CuMg₂LiAg₄Sc₈ in Imm2, no. 44 by PET-OMat-S (machine-learned potential) → Hill shear modulus 24.95 GPa, Young's modulus E in the Hill approximation 66.19 GPa, maximum zone-centre phonon frequency ω_max of the modelled cell 343.9 cm-1, alloy formation enthalpy from the Amm2 parent compounds Sc₄Ag₂MgCu and Sc₄Ag₂LiMg 1.402 meV atom⁻¹, ν (Hill average) 0.326, polycrystalline longitudinal sound velocity 4.588 km/s
Sc₃Y₅C₂N₂S₄ in Cm, no. 8 by PET-OMat-S (machine-learned potential) → Hill shear modulus 78.74 GPa, Young's modulus E in the Hill approximation 192.0 GPa, maximum zone-centre phonon frequency ω_max of the modelled cell 506.6 cm-1, alloy formation enthalpy from the P2/m parent compounds Y₄CNS₂ and Sc₄CNS₂ 29.15 meV atom⁻¹, ν (Hill average) 0.219, polycrystalline longitudinal sound velocity 6.889 km/s
CdRbK₃P₂ in R3m, no. 160 by PET-OMat-S (machine-learned potential) → Hill shear modulus 7.09 GPa, Young's modulus E in the Hill approximation 18.42 GPa, maximum zone-centre phonon frequency ω_max of the modelled cell 325.8 cm-1, alloy formation enthalpy from the R-3m parent compounds Rb₄CdP₂ and K₄CdP₂ 3.716 meV atom⁻¹, ν (Hill average) 0.300, polycrystalline longitudinal sound velocity 3.249 km/s
LiRbTe in P4/nmm, no. 129 by PBEsol → Hill shear modulus 11.35 GPa, Young's modulus E in the Hill approximation 28.53 GPa, stiffness matrix element C11 38.44 GPa, stiffness matrix element C12 8.92 GPa, stiffness matrix element C13 13.11 GPa, stiffness matrix element C33 29.55 GPa
Ag₅Pt₃ in Cmmm, no. 65 by EAM (force field) → Hill shear modulus 43.58 GPa, Young's modulus E in the Hill approximation 118.9 GPa, ν (Hill average) 0.365, polycrystalline longitudinal sound velocity 3.702 km/s, isotropic aggregate VS 1.709 km/s, θD from the mean sound velocity 229.2 K
Hf₂LaKO₆ in C2/m, no. 12 by MACE-MPA-0+D3(BJ) (machine-learned potential) → Hill shear modulus 35.03 GPa, Young's modulus E in the Hill approximation 92.29 GPa, ν (Hill average) 0.317, polycrystalline longitudinal sound velocity 4.842 km/s, isotropic aggregate VS 2.505 km/s, θD from the mean sound velocity 314.2 K
Co2NiAg in P4mm by MACE-MPA-0 (machine-learned potential) → Hill shear modulus 66.31 GPa, Young's modulus E in the Hill approximation 173.4 GPa, stiffness matrix element C11 287.4 GPa, stiffness matrix element C12 60.94 GPa, stiffness matrix element C13 122.4 GPa, stiffness matrix element C33 177.4 GPa
TaNb3Cr3 in P6mm by PET-OMat-S (machine-learned potential) → Hill shear modulus 77.21 GPa, Young's modulus E in the Hill approximation 206.5 GPa, maximum zone-centre phonon frequency ω_max of the modelled cell 311.3 cm-1, alloy formation enthalpy from the P6/mmm parent compounds Ta₄Cr₃ and Nb₄Cr₃ 2.679 meV atom⁻¹, ν (Hill average) 0.337, polycrystalline longitudinal sound velocity 5.798 km/s
CrGe₂ in Pnma, no. 62 by PET-OMat-S (machine-learned potential) → Hill shear modulus 98.32 GPa, Young's modulus E in the Hill approximation 243.2 GPa, ν (Hill average) 0.237, polycrystalline longitudinal sound velocity 6.157 km/s, isotropic aggregate VS 3.615 km/s, θD from the mean sound velocity 489.1 K
Ta8Co in I4/mmm by PET-OMat-S (machine-learned potential) → Hill shear modulus 48.87 GPa, Young's modulus E in the Hill approximation 135.1 GPa, stiffness matrix element C11 262.8 GPa, stiffness matrix element C12 152.7 GPa, stiffness matrix element C13 160.2 GPa, stiffness matrix element C33 257.1 GPa
GaZnAgSe₃ in Cm, no. 8 by SevenNet-0 (machine-learned potential) → Hill shear modulus 14.34 GPa, Young's modulus E in the Hill approximation 39.19 GPa, ν (Hill average) 0.366, polycrystalline longitudinal sound velocity 3.590 km/s, isotropic aggregate VS 1.648 km/s, θD from the mean sound velocity 188.7 K
SnCu₂Pd₂ in C2/m, no. 12 by MACE-MPA-0 (machine-learned potential) → Hill shear modulus 27.60 GPa, Young's modulus E in the Hill approximation 76.84 GPa, ν (Hill average) 0.392, polycrystalline longitudinal sound velocity 3.939 km/s, isotropic aggregate VS 1.660 km/s, θD from the mean sound velocity 225.6 K
Sc5GeTe5 in C2/m by PET-MAD-S 1.6 (machine-learned potential) → Hill shear modulus 37.19 GPa, Young's modulus E in the Hill approximation 89.91 GPa, ν (Hill average) 0.209, polycrystalline longitudinal sound velocity 4.377 km/s, isotropic aggregate VS 2.655 km/s, θD from the mean sound velocity 292.0 K
HfCu₂S₃ in P2₁/m, no. 11 by PET-MAD-S 1.6 (machine-learned potential) → Hill shear modulus 27.28 GPa, Young's modulus E in the Hill approximation 70.26 GPa, ν (Hill average) 0.288, polycrystalline longitudinal sound velocity 3.959 km/s, isotropic aggregate VS 2.162 km/s, θD from the mean sound velocity 268.8 K
LaAg2Zn in R-3m by PET-OMat-S (machine-learned potential) → Hill shear modulus 16.89 GPa, Young's modulus E in the Hill approximation 46.29 GPa, stiffness matrix element C11 97.72 GPa, stiffness matrix element C12 58.40 GPa, stiffness matrix element C13 42.77 GPa, stiffness matrix element C33 68.26 GPa
NiCo₃Ti₄Si₄ in Pm, no. 6 by PET-OMat-S (machine-learned potential) → Hill shear modulus 92.34 GPa, Young's modulus E in the Hill approximation 234.6 GPa, maximum zone-centre phonon frequency ω_max of the modelled cell 431.2 cm-1, alloy formation enthalpy from the Pnma parent compounds TiCoSi and TiNiSi 3.385 meV atom⁻¹, ν (Hill average) 0.271, polycrystalline longitudinal sound velocity 7.173 km/s